Q: What does r2SCAN meta-GGA give for antifluorite magnesium stannide (#225)?
A: The density is 3.60 g/cm³, the energy above competing phases is -65 meV/atom and the cohesive energy is 2.49 eV/atom.
As measured, Mg2Sn (Fm-3m) has a density of 3.53 g/cm³ (antifluorite).

Task: estimate the r2SCAN+U result for lithium nickel oxide (#14).
Answer: density 4.84 g/cm³ and energy above competing phases 4 meV/atom
As measured, LiNiO2 (R-3m) has a density of 4.8 g/cm³.

Q: What does r2SCAN meta-GGA give for RePS (#14)?
A: The density is 9.04 g/cm³, the cohesive energy is 5.08 eV/atom and the states at Fermi level is 0.091 per eV per atom.

Task: estimate the r2SCAN meta-GGA result for Pb2SiN4 (#227).
Answer: density 9.28 g/cm³, energy above competing phases 983 meV/atom, cohesive energy 3.66 eV/atom and states at Fermi level 0.02 per eV per atom

Q: What does DFT (PBEsol) give for Nb2In7C (R-3m)?
A: The density is 7.83 g/cm³ and the states at Fermi level is 0.40 per eV per atom.

Task: estimate the vdW-DF3-opt2 result for ZrTeI (#59).
Answer: density 6.22 g/cm³ and states at Fermi level 0.495 per eV per atom

Q: What does r2SCAN+D4 give for W2O5Cl2 (#12)?
A: The density is 5.37 g/cm³ and the energy above competing phases is 9 meV/atom.

Task: estimate the r2SCAN+rVV10 result for rock-salt lanthanum arsenide (#225).
Answer: density 6.03 g/cm³, energy above competing phases -270 meV/atom, cohesive energy 5.48 eV/atom and states at Fermi level 0.02 per eV per atom
When it is measured, the cohesive energy is 5.384 eV per atom (heats of formation).